First-principles data

With PET-OMat-S+D3(BJ) (machine-learned potential), we obtain for ordered Ge1.5Si1.5N4 [P-6, #174] ((0001) in-plane biaxial strain of +1%) an energy relative to the unstrained structure of 3.139 meV atom⁻¹ and a mean in-plane stress (negative in compression) of 4.422 GPa.
Calculations on wurtzite AlN [P63mc] (-0.8% biaxial strain in the (0001) plane) with GW (G₀W₀@LDA) yield a computed E_g^dir of 6.231 eV. As measured, unstrained AlN (wurtzite, P63mc) has a band gap of 6.2 eV (300 K, direct).
Calculations on ordered Si0.5Ge0.5 [P3m1, #156] with GFN1-xTB (tight binding) yield a bulk modulus of 76 GPa.
With DFT-LDA, we obtain for MgGe2ZrO5 [P3m1, #156] ((0001) in-plane biaxial strain of -0.75%) a computed electronic band gap of 0.9 eV.
With DFT (PBE), we obtain for CSiO4 [F-43m, #216] a formation energy of -1.6 eV per atom.
With vdW-DF-C09, we obtain for AgSbCl4 [P-1, #2] an atomic volume of 24 Å^3/atom.
With MACE-MPA-0 (machine-learned potential), we obtain for rhombohedral BiFeO3 [R3c] (+3% biaxial strain in the (0001) plane) an energy relative to the unstrained structure of 20.11 meV atom⁻¹ and a mean in-plane stress (negative in compression) of 7.899 GPa.
With optB88-vdW, we obtain for TaWSe4 [P-6m2, #187] (under uniaxial strain of +2% in the [11-20] direction, other dimensions fixed) a D(E) averaged from about 0.2 eV below to about 0.2 eV above E_F of 0.438 states/eV per atom.